compound	symmetry	theory	mean density of states in a window of roughly ±0.2 eV centred on EF [states/eV per atom]
α-ZrSi	Pnma	HSE	0.195